Simulation summary

(101) surface of α-cristobalite SiO2 with 4.9 Si–H bonds per nm², reaction Si-H* + HfCl4 → Si-Cl* + HfHCl3, 1.63 nm² periodic slab, gas held at 10 Pa; transition-state theory on r2SCAN+rVV10 (remark: this method missed its lab check on sticking probabilities); Arrhenius activation energy of the surface reaction starting from the adsorbed state at 250 °C: 1.01 eV; lg(A/s⁻¹) for the forward reaction of the adsorbed reactant, T = 250 °C: 11.7; log10 of the forward rate constant from the adsorbed state (s⁻¹) at 250 °C: 2.0; log10 of the reverse rate constant in s⁻¹ at 250 °C: 10.8; log10 γ (γ = reaction probability per collision) at 250 °C: -11.6
a-Si3N4 with 4.3 NH2/nm² and 4.3 NH/nm², reaction [C4H7O]H* + RuO4 → [C4H7O]ORuO2(OH)* at a full inhibitor layer of butanal (bound by butanal → C4H8O*; 0.9 per nm²), 1.16 nm² periodic slab, gas held at 10 Pa; transition-state theory on rev-vdW-DF2//r2SCAN+rVV10 (remark: not checked against measurements; its edge-sharing tetrahedra may be unusually reactive; one patch of a glass that a learned potential made; the slab has a lower form; with estimated vibrations); Arrhenius activation energy of the surface reaction starting from the adsorbed state at 250 °C: 0.40 eV; log10 of the forward rate constant from the adsorbed state (s⁻¹) at 250 °C: 8.8; log10 of the reverse rate constant in s⁻¹ at 250 °C: -2.3; log10 γ (γ = reaction probability per collision) at 250 °C: -1.7
amorphous Al2O3 with 7.2 OH per nm², reaction O-H* + Ru(C6H6)(chd) → O-Ru(C6H6)(chd·H)* (Ru(C6H6)(chd) = (benzene)(1,3-cyclohexadiene)ruthenium), 1.11 nm² cell, gas at 10 Pa; transition-state theory on HSE06-D3(BJ)//r2SCAN+rVV10 (remark: r2SCAN+rVV10 missed its lab check on sticking probabilities; a lower path may exist; includes a surface proton's move; one patch of a glass that a learned potential made; other bonds change too; the slab has a lower form); Arrhenius activation energy of the surface reaction starting from the adsorbed state at 250 °C: 1.00 eV; log10 of the forward rate constant from the adsorbed state (s⁻¹) at 250 °C: 1.5; log10 of the forward rate per site in s⁻¹ at 250 °C, ignoring the reverse reaction: -2.4
bare Ru(0001), reaction [C5H5N]* + Ru(PhEt)(Et-chd) → [C5H5N]Ru(PhEt)* + Et-chd (Ru(PhEt)(Et-chd) = (1-ethyl-1,4-cyclohexadiene)(ethylbenzene)ruthenium) at a full inhibitor layer of pyridine (bound by pyridine → pyridine*; 2.5 per nm²), 1.57 nm² cell, gas at 10 Pa; transition-state theory on optB88-vdW//r2SCAN+rVV10 (remark: not checked against measurements; from a constrained structure, not a true saddle; with estimated vibrations); Arrhenius activation energy of the surface reaction starting from the adsorbed state at 250 °C: 2.04 eV; log10 of the forward rate constant from the adsorbed state (s⁻¹) at 250 °C: -4.6; log10 γ (γ = reaction probability per collision) at 250 °C: -13.1
clean (110) facet of W, reaction Zr(NMe2)4 → C8H23N4Zr* + H* (by C-H scission; Zr(NMe2)4 = tetrakis(dimethylamido)zirconium) at a full inhibitor layer of butanethiol (bound by BuSH → C4H9* + S* + ½ H2; 2.7 per nm²), less one molecule per cell,, 1.48 nm² periodic slab, gas held at 10 Pa; transition-state theory on optB88-vdW//r2SCAN+rVV10 (remark: not checked against measurements; from a constrained structure, not a true saddle; its electronic state is in doubt; other bonds change too; the top may be a constrained point on the way into the layer; with estimated vibrations); Arrhenius activation energy of the surface reaction starting from the adsorbed state at 250 °C: 0.11 eV; log10 of the forward rate constant from the adsorbed state (s⁻¹) at 250 °C: 7.0